Computed values

Compound	Space group	Case	Theory	Remark	Electron band mass [m₀]
MgCdZn₂O₄	I4/mmm, No. 139	-	DFT-LDA	-	0.20
Ga₂AlN₃	P6₃mc, No. 186	+1.12% [0001]/[112̄0] shear strain	GGA-PBEsol	-	0.21
SnGeSi₂O₈	Imm2, No. 44	(010) biaxial strain, ε = -2%	GGA-PBEsol	-	0.34
CdBeSSe	P3m1	-	r²SCAN+rVV10	-	0.19
Sc₃Y₂GaN₆	R3, No. 146	-	GGA-PBE	-	0.65
ZrTiCl₈	P2, No. 3	(001) biaxial strain, ε = +1%	r²SCAN+D3(BJ)	doubtful	5.81
KLaSn₂O₆	P4/mmm, No. 123	-	r²SCAN	-	0.24
Y₃AlO₆	Cm, No. 8	-	GGA-PBE	-	0.48
ScSbSe₂Te	R3m, No. 160	+1.5% uniaxial strain parallel to [11̄00]	PBE+D3(BJ)	doubtful	0.57
Li₃PS₄	I4̄2m, No. 121	(110) biaxial strain, ε = -0.75%	GGA-PBE	doubtful	1.14
CdZnTi2O6	R3	+0.5% biaxial strain in the (0001) plane	GGA-PBEsol	-	2.84
pyrophanite (MnTiO3)	R-3	-4.5% biaxial strain in the (0001) plane	r²SCAN	doubtful	2.33